Crystal	Space group	Case	Functional	Electron mobility in the cell [cm²/(V s)]	Hole mobility in the cell [cm²/(V s)]
TlCu12In6Al5S24	C2	light: sun, lifetime: 1, gap: own, bands: semilocal	AMSET (on r2SCAN's bands)	367.5	19.7